DFT results

When an In atom (bonded to 5 O and 1 H; to 6 O without the defect; 2.02 Å from the defect) at an O vacancy holding one H (charge +1; as H on metal; the missing O was bonded to 2 In and 1 Ga; nearest metals Ga at 1.9 Å, In at 2.0 Å, In at 2.4 Å, Ga at 3.3 Å and Zn at 3.4 Å) in amorphous InGaZnO4 (cooled at 3 K/ps) is calculated with r2SCAN (remark: not checked against measurements; a learned potential made the glass; without the cell's charged background, about 0.2 eV higher per unit of positive charge; with the core hole its sign may differ), the initial-state ΔBE(In 1s) vs. the In mean in the defect-free film is 0.50 eV and the defect-induced initial-state shift in the In 1s binding energy of the same atom is 0.36 eV.